[r2SCAN meta-GGA] amorphous indium gallium zinc oxide with an atomic ratio of In:Ga:Zn = 1:1:4, 48 Zn atoms, defect-free, quenched sample 6 (remark: not checked against measurements; a learned potential made the glass): std dev of initial-state ΔBE(Zn 1s) over atomic sites = 0.25 eV, most negative deviation of the initial-state zinc 1s binding energy from its mean = -0.57 eV, max. initial-state Zn 1s BE shift (vs. the mean of these Zn atoms) = 0.43 eV